| compound | space group | system | theory | remark | result | experiment |
|---|---|---|---|---|---|---|
| erbium cobalt silicide ErCo2Si2 | I4/mmm, No. 139 | (100) facet, 3.8 Å thick | DFT (PBEsol) | - | total magnetic moment per atom 0.5 μB/atom | - |
| Mg2Zn8Se2Te3S5 | Pm, No. 6 | - | SevenNet-l3i5 (machine-learned potential) | - | bulk modulus K 55 GPa | - |
| intermetallic Y4Rh3Pt | P4/mmm, No. 123 | - | HSE06 hybrid DFT | - | electronic DOS in a window of about ±0.4 eV centered on the Fermi energy 0.403 states/eV per atom | - |
| Ge10Si3C3 | P3m1, No. 156 | V_Ge[0] (site 3 of 10), 48-atom host supercell | DFT-LDA | doubtful: a label or description may not fit the structure that was computed | electronic DOS in a window of about ±0.4 eV centered on the Fermi energy 0.179 states/eV per atom | - |
| sodium lithium hafnium oxide Na2Li2HfO4 | P-1, No. 2 | - | r2SCAN meta-GGA | - | unit cell dimension a 3.188 angstrom; b 5.678 angstrom; lattice constant c 6.349 angstrom; theoretical density 4.731 g cm⁻³; mean nearest-neighbor separation 2.039 angstrom; average distance from Hf to its 6 nearest neighbors 2.101 angstrom | - |
| RhPd | P-3m1 | - | PET-OMat-S (machine-learned potential) | - | formation energy 0.1 eV atom⁻¹ | - |
| (110) ZnCN2 surface | I-42d, No. 122 | 12.4 Å thick | r2SCAN meta-GGA | - | specific surface energy 0.4 J/m^2 | - |
| Ag2FeGeSe4 | Pm, No. 6 | Al_Ge, 1 out of 4 | HSE06 hybrid DFT | doubtful: the run may have ended in a false, metastable or unconverged electronic or spin state | calculated gap between the highest occupied and lowest unoccupied levels 0.000 eV; net magnetic moment of the simulation cell (spin only) 0.000 μB; maximum spin magnetic moment on a single atom 3.577 μB | - |
| ordered Ga0.75Al0.25N | I-42m, No. 121 | V_Ga[0] (site 2 of 2), 32-atom host supercell | DFT-LDA | doubtful: the moment doesn't fit the electron count, so bands are partly filled on this k-mesh | calculated largest energy gap near the Fermi level 1.650 eV; calculated gap between the highest occupied and lowest unoccupied levels 0.000 eV | Ga0.75Al0.25N (alloy): optical gap = 4.2 eV (film, nanostructure, 10 K, approximate absorption edge, waveguide layer in GaN quantum dot heterostructure, photoluminescence excitation) |
| MgZn5S5Se | Cm, No. 8 | V_Zn[0] (site 1 of 5), 36-atom host supercell | r2SCAN meta-GGA | - | net magnetic moment of the simulation cell (spin only) 1.937 μB; maximum spin magnetic moment on a single atom 0.305 μB | - |
| copper zinc arsenide CuZnAs | P6_3mc, No. 186 | (11-20) facet, 6.2 Å thick | DFT (PBEsol) | - | electronic DOS in a window of about ±0.4 eV centered on the Fermi energy 0.210 states/eV per atom | - |
| In2Ga3P3S3 | Pmm2, No. 25 | - | DFT (PBEsol) | - | formation energy -0.5 eV atom⁻¹ | - |
| (100) intermetallic La2Rh2In surface | P4/mbm, No. 127 | 11.4 Å thick | r²SCAN+SOC | - | electron work function 2.5 eV | - |
| sodium calcium vanadium oxide NaCaVO4 | Cmcm, No. 63 | Zr_V, 1 out of 4 | HSE06 hybrid DFT | - | net magnetic moment of the simulation cell (spin only) 1 μB | - |
| (110) intermetallic Mn2Au3Al surface | P4mm, No. 99 | 9.5 Å thick | optB88-vdW | - | total magnetic moment per atom 1.4 μB/atom | - |
| lithium lead fluoride Li2PbF6 | R3, No. 146 | V_F[0] (site 2 of 2), 36-atom host supercell | HSE06 hybrid DFT | - | calculated largest energy gap near the Fermi level 2.931 eV; calculated gap between the highest occupied and lowest unoccupied levels 1.715 eV; net magnetic moment of the simulation cell (spin only) 1 μB; maximum spin magnetic moment on a single atom 0.201 μB | - |
| CsSrSb | P4/nmm | - | HSE06 hybrid DFT | - | directionally averaged hole effective mass (harmonic mean) 1.035 m0; shear modulus (VRH average) 7.55 GPa; modulus of elasticity (Hill average) 19.53 GPa; elastic stiffness coefficient c11 31.56 GPa; elastic stiffness coefficient c12 4.30 GPa; elastic stiffness coefficient c13 11.27 GPa | - |
| zinc telluride ZnTe | P6_422, No. 181 | - | DFT (PBEsol) | - | unit cell dimension a 4.262 angstrom; lattice constant c 9.577 angstrom | - |
| intermetallic Pd7In | Fm-3m, No. 225 | Zn_In, 1 out of 4 | r2SCAN meta-GGA | - | unit cell dimension a 7.870 angstrom; avg. dopant–NN distance (12 neighbors) 2.743 angstrom; volume change per atom -1.175 % | - |
| magnesium ruthenium hydride Mg2RuH4 | Cmcm, No. 63 | Rh_Ru, 1 out of 8 | HSE06 hybrid DFT | doubtful: it includes the strain energy of another functional's geometry | substitution energy E_sub 0.8 eV | - |
| Ni2Al9 | P21/c | Zn substituting for Al (site 5 of 5), 1 in 36 | HSE06 hybrid DFT | - | substitution energy E_sub 0.2 eV | - |
| PtPbAsO6 | P312, No. 149 | Cu_i[0], 27 atoms per supercell, pure elements as reference | r2SCAN meta-GGA | - | defect formation energy -0.2 eV | - |
| intermetallic YNi3AlTl | Imma, No. 74 | - | PET-OMat-S (machine-learned potential) | - | formation energy -0.3 eV atom⁻¹ | - |
| plutonium osmium boride PuOsB4 | Cmmm, No. 65 | - | HSE06 hybrid DFT | not the ground state | electronic DOS in a window of about ±0.4 eV centered on the Fermi energy 0.114 states/eV per atom; spin polarization P close to the Fermi level 17.36 %; maximum spin magnetic moment on a single atom 4.420 μB | - |